Simulation summary

GAM run on cesium copper gold chloride Cs2CuAuCl6 (space group #139) finished: lowest q = 0 optical phonon frequency ν_opt (minus sign if imaginary) = 39.52 cm^-1
HSE run on zirconium gold carbide Zr2Au2C (space group #166) finished: lowest q = 0 optical phonon frequency ν_opt (minus sign if imaginary) = 63.94 cm^-1
EAM (force field) run on hunchunite (Au2Pb), -0.5% (001) biaxial strain finished: lowest q = 0 optical phonon frequency ν_opt (minus sign if imaginary) = 45.38 cm^-1
GGA-PBEsol run on Hf-Fe-Co compound HfFe4Co (space group #216) finished: lowest q = 0 optical phonon frequency ν_opt (minus sign if imaginary) = 115.2 cm^-1